First-principles data

r²SCAN+U run on NdVO3 in P21/m (remark: 4f levels left out) finished: calculated band gap = 1.4 eV
DFT (r2SCAN) run on ordered W₀.₂₅Mo₀.₇₅ in No. 223 finished: calculated band gap = 0.0 eV
DFT (r2SCAN) run on TcRh in No. 187 finished: calculated band gap = 0.0 eV
hybrid DFT (HSE06) run on Y₅CuTe₄ in No. 87 finished: calculated band gap = 0.0 eV